First-principles data

Formula; Theory; Remark; Result
interface of Sr0.5Pb0.5Zr0.75Hf0.25O3 with KTa0.5Nb0.5O3, (001) orientation, at the in-plane lattice constant of KTa0.5Nb0.5O3; a dielectric-dependent hybrid + SOC; this method failed a lab check: barrier for electrons; E_c(KTa0.5Nb0.5O3) - E_c(Sr0.5Pb0.5Zr0.75Hf0.25O3) -1.59 eV
interface of In0.5625Ga0.4375As with In0.125Ga0.875As0.25P0.75, (001) orientation, at the in-plane lattice constant of In0.125Al0.875As; HSE06 + SOC; -; "E_c(In0.125Ga0.875As0.25P0.75) - E_c(In0.5625Ga0.4375As) 0.621 eV; E_v(In0.5625Ga0.4375As) - E_v(In0.125Ga0.875As0.25P0.75) 0.324 eV; theoretical band gap E_g of In0.5625Ga0.4375As 0.660 eV; theoretical band gap E_g of In0.125Ga0.875As0.25P0.75 1.61 eV"